formula; space group; functional; interlayer sliding barrier [meV Å⁻²]; sliding barrier ΔE_slide (larger value if there are two inequivalent gaps) [meV Å⁻²]
BiSeI; P321, No. 150; rev-vdW-DF2; 0.26; 0.45